First-principles data

formula; symmetry; system; method; result
tetragonal BiLa; P4/mmm, tetragonal; 4.5 GPa; HSE06; density of states within about 0.2 eV of the Fermi level 0.440 states/eV per atom
PtPd2Cu; P4/mmm; -; LDA; "density of states within about 0.2 eV of the Fermi level 0.912 states/eV per atom; mean Fermi velocity 4.086 10⁵ m/s; shear modulus (Hill average) 70.84 GPa; Young's modulus (Hill average) 193.3 GPa; elastic constant C11 293.2 GPa; elastic constant C12 197.4 GPa"